Simulation summary

| compound | symmetry | system | method | remark | result |
|---|---|---|---|---|---|
| VSe2 | - | sheet, -0.5% uniaxial strain along a shortest lattice vector | PBE | not the ground state; doubtful | density of states within about 0.2 eV of the Fermi level 0.493 states/eV per atom; spin polarisation near the Fermi level -15.36 %; largest spin moment on one atom 0.729 μB |
| CsSr4 intermetallic | R-3m | - | PBEsol | - | density of states within about 0.2 eV of the Fermi level 1.280 states/eV per atom |
| NiPdGeSi | Pm | - | PBE | - | density of states within about 0.2 eV of the Fermi level 0.293 states/eV per atom |
| Fe4CoPtNi2 | P4/mmm | - | r2SCAN | - | density of states within about 0.2 eV of the Fermi level 0.796 states/eV per atom; spin polarisation near the Fermi level -68.59 %; largest spin moment on one atom 3.088 μB |
| KFeSSe | Cc | +3.6% biaxial strain in the (001) plane | PBEsol | not the ground state | density of states within about 0.2 eV of the Fermi level 0.484 states/eV per atom; spin polarisation near the Fermi level 44.87 %; largest spin moment on one atom 2.270 μB; energy relative to the unstrained cell 7.731 meV/atom; mean in-plane stress, positive in tension 1.284 GPa |
| titanium aluminide | P-6m2 | - | LDA (VWN) | - | density of states within about 0.2 eV of the Fermi level 1.301 states/eV per atom; mean Fermi velocity 2.850 10⁵ m/s |
| Bi2Mn2O3Se2 | I4/mmm | +3% uniaxial strain along [100], other dimensions held | LDA | not the ground state | density of states within about 0.2 eV of the Fermi level 0.402 states/eV per atom; spin polarisation near the Fermi level -4.04 %; largest spin moment on one atom 3.794 μB |
| Li7Mg intermetallic | P-6m2 | +2.4% biaxial strain in the (0001) plane, other dimensions held | PBEsol | - | density of states within about 0.2 eV of the Fermi level 0.499 states/eV per atom |
| HfTiW2Mo2 | Imm2 | - | MS2 | - | density of states within about 0.2 eV of the Fermi level 0.485 states/eV per atom |
| CaSc2NbO6 | R32 | - | PBE | - | density of states within about 0.2 eV of the Fermi level 0.426 states/eV per atom |
| famatinite Cu3SbS4 | I-42m | - | r2SCAN | - | density of states within about 0.2 eV of the Fermi level 0.143 states/eV per atom |
| PdAuSn8 intermetallic | C222 | -0.75% biaxial strain in the (001) plane | WC | doubtful | density of states within about 0.2 eV of the Fermi level 0.394 states/eV per atom |
| Se | C2/m | - | r2SCAN | doubtful | density of states within about 0.2 eV of the Fermi level 0.137 states/eV per atom |
| LaFeSi (lanthanum iron silicide) | P4/nmm | +0.5% uniaxial strain along [110] | PBEsol | - | density of states within about 0.2 eV of the Fermi level 0.885 states/eV per atom; energy relative to the unstrained cell 0.286 meV/atom; uniaxial stress, positive in tension 0.987 GPa |
| IrCu | P4/mmm | - | WC | - | density of states within about 0.2 eV of the Fermi level 1.483 states/eV per atom; mean Fermi velocity 3.526 10⁵ m/s |
| LiOsO3 | R-3c | +0.75% biaxial strain in the (0001) plane | PBE | - | density of states within about 0.2 eV of the Fermi level 0.541 states/eV per atom; energy relative to the unstrained cell 0.830 meV/atom; mean in-plane stress, positive in tension 2.078 GPa |
| MoGeSi | I4mm | -2% biaxial strain in the (001) plane | PBEsol | - | density of states within about 0.2 eV of the Fermi level 0.154 states/eV per atom; mean Fermi velocity 4.616 10⁵ m/s; energy relative to the unstrained cell 16.75 meV/atom; mean in-plane stress, positive in tension -9.717 GPa |
| Co2PtPdSi2 (cobalt platinum palladium silicide) | P-4m2 | +4.5% uniaxial strain along [001] | WC | - | density of states within about 0.2 eV of the Fermi level 0.550 states/eV per atom |
| HfNb2MoN4 (hafnium niobium molybdenum nitride) | P2/m | +3% biaxial strain in the (001) plane | PBEsol | - | density of states within about 0.2 eV of the Fermi level 0.344 states/eV per atom; energy relative to the unstrained cell 35.40 meV/atom; mean in-plane stress, positive in tension 16.73 GPa |
| MnFe4 intermetallic | I4/mmm | -1% biaxial strain in the (001) plane | WC | doubtful | density of states within about 0.2 eV of the Fermi level 0.884 states/eV per atom; spin polarisation near the Fermi level 10.90 %; largest spin moment on one atom 2.364 μB |
| FeAu2Ni intermetallic | P4/mmm | - | r2SCAN | - | density of states within about 0.2 eV of the Fermi level 0.605 states/eV per atom; mean Fermi velocity 4.443 10⁵ m/s; spin polarisation near the Fermi level -41.00 %; largest spin moment on one atom 3.229 μB |
| FeTi2S2Se2 | C2/m | - | GFN1-xTB (tight binding) | doubtful: it relaxed to a cell whose proportions differ from the given one's by over 8% | density of states within about 0.2 eV of the Fermi level 2.069 states/eV per atom |
| NaCu4Se3 (sodium copper selenide) | P4/mmm | - | r2SCAN | - | density of states within about 0.2 eV of the Fermi level 0.370 states/eV per atom |
| PtPd2Ni3Si3 (platinum palladium nickel silicide) | Pm | - | PBE | - | density of states within about 0.2 eV of the Fermi level 0.240 states/eV per atom |